formula & space group & case & theory & result \\
\hline
Na$_{2}$Pb$_{2}$S$_{3}$ & C2/m & - & HSE06 & average distance d$_{avg}$ from Na to the 4 nearest atoms 2.768 Å \\
InAl$_{4}$As$_{4}$Sb & R3m & (11$\bar{2}$0) slab, 4.1 Å thick film & PBEsol & electron affinity (EA) 3.76 eV \\